Simulation summary

bare Cu(111) vs. a-SiO$_2$ (4.1 OH/nm²), initial uptake of (cyclopentadienyl)tris(dimethylamido)hafnium after the inhibitor trimethoxy(phenyl)silane (100 Pa; a full layer wherever it stays), P$_{prec}$ = 10 Pa | transition-state theory on r2SCAN+rVV10 (no better than guessing on published processes) (remark: this method missed its lab check on sticking probabilities; first steps on ideal surfaces, not a film's selectivity; one patch of a glass that a learned potential made; the slab has a lower form; this approach missed its lab check on selectivity; uptake on Cu(111) may be too high) | log10 of the relative uptake rate on Cu(111) versus SiO$_2$ at 150 °C 0.0 | log10 of the relative uptake rate on Cu(111) versus SiO$_2$ at 250 °C -0.1 | log10 of the relative uptake rate on Cu(111) versus SiO$_2$ at 350 °C -0.8